DFT results

1. HfSi$_3$O$_8$ [C222, no. 21]: r2SCAN+D3(BJ)-ATM (remark: doubtful: it includes the strain energy of another functional's geometry) formation energy -2.93 eV atom⁻¹
2. Cd2HgTe3 [P3m1], +1.5% shear strain between [1-100] and [11-20]: MACE-MPA-0 (machine-learned potential) E(ε) − E(0) 0.386 meV/atom, shearing stress (τ) 0.224 GPa